Simulation summary

With GGA-PBE, we obtain for CsRb$_3$H$_2$Br$_2$ in I4/mmm, No. 139 a formation enthalpy of -0.95 eV atom⁻¹.

Calculations on PbGe$_2$C in P-6m2, No. 187 with AM05 yield a formation enthalpy of 0.68 eV atom⁻¹.

Calculations on Al2BP3 in P3m1 with r²SCAN yield a formation enthalpy of -0.40 eV atom⁻¹.

With GGA-PBE, we obtain for Li$_6$SbAsO$_8$ in P2, No. 3 (remark: doubtful: it includes the strain energy of another functional's geometry) a formation enthalpy of -1.79 eV atom⁻¹.

Calculations on LuSc$_2$AlN$_4$ in I-4m2, No. 119 with GGA-PBE yield a formation enthalpy of -1.54 eV atom⁻¹.

With r²SCAN+D3(BJ), we obtain for Mg$_2$TiSiO$_6$ in R3, No. 146 a formation enthalpy of -3.12 eV atom⁻¹.

Calculations on Hf11VO24 in Pmm2 with r²SCAN (remark: doubtful: it includes the strain energy of another functional's geometry) yield a formation enthalpy of -3.64 eV atom⁻¹.

Calculations on ZrTaSi$_2$ in Pmc2$_1$, No. 26 with PET-MAD-S 1.6 (machine-learned potential) yield a formation enthalpy of -0.72 eV atom⁻¹.

Calculations on MnSe in Fm-3m with GGA-PBE (remark: not the ground state) yield a formation enthalpy of -0.33 eV atom⁻¹. In experiments on MnSe (Fm-3m), the formation enthalpy is -174.2 kJ/mol (α, 298.15 K, weighted average of high-temperature measurements, vapour pressure and emf).

With GGA-PBE, we obtain for SnSi3Ge4 in Cc a formation enthalpy of 0.08 eV atom⁻¹.

Calculations on LiNbCl$_3$ in P6$_3$/mmc, No. 194 with SevenNet-l3i5 (machine-learned potential) yield a formation enthalpy of -1.19 eV atom⁻¹.

Calculations on pyrite-type PtBi2 in Pa-3 with PET-MAD-S 1.6 (machine-learned potential) yield a formation enthalpy of -0.27 eV atom⁻¹.